First-principles data

Na2In2S3Te [C2]
functional: DFT (PBEsol)
average distance from the In site to its 3 nearest neighbors: 2.470 Å

Lu2Al2GaN5 [R-3m], uniaxial [1-100] strain of -2.4%
functional: PBE0
calculated VBM–CBM gap: 2.8 eV

Y2Ru2Zn [Immm], +2.4% shear, axes [010] and [100]
functional: DFT (r2SCAN)
lowest zone-center optical phonon frequency (negative if imaginary): 104.6 cm^-1

Rb4Sr4AsPBi2 [I4mm]
functional: MACE-MPA-0+D3(BJ) (machine-learned potential)
bulk modulus: 20 GPa